Compound & Space group & System & Functional & Remark & Result \\
\hline
monoclinic hafnium dioxide & - & C–Zr complex (C_O–Zr_Hf) & DFT-r2SCAN & C_O–Zr_Hf(+6) has rearranged away from the named sites; C_O–Zr_Hf(+6) may not be converged & metastable transition level ε(6+/5+) measured from the VBM 1.89 eV \\
monoclinic ZrO2 & P21/c & Ca on Zr's site next to Ge on Zr's site & DFT-HSE06 & - & metastable transition level ε(1-/2-) measured from the VBM 1.30 eV; metastable transition level ε(1-/2-) measured down from the CBM 3.91 eV; metastable transition level ε(2-/3-) measured from the VBM 4.39 eV; metastable transition level ε(2-/3-) measured down from the CBM 0.82 eV; metastable transition level ε(3-/4-) measured from the VBM 3.90 eV; metastable transition level ε(3-/4-) measured down from the CBM 1.31 eV \\
corundum (aluminium oxide) & - & Zn–Cu complex (Zn_Al–Cu_i) & DFT-r2SCAN & the host may rearrange around Zn_Al–Cu_i(-2); Zn_Al–Cu_i can rearrange into a lower defect & metastable transition level ε(1-/2-) measured from the VBM 6.65 eV \\